* Hf2Ti2Se7Te (Pm, monoclinic): r2SCAN (remark: doubtful: it includes the strain energy of another functional's geometry) ΔEf -1.3 eV per atom
* CrFeSi (F-43m, cubic): PBEsol ΔEf -0.3 eV per atom
* BaLaNO (Pca21, orthorhombic): r2SCAN+rVV10 (remark: doubtful: it relaxed to a cell whose proportions differ from the given one's by over 8%) ΔEf -2.1 eV per atom
* Al5In2GaSb4As4 (P1): HSE06 ΔEf -0.2 eV per atom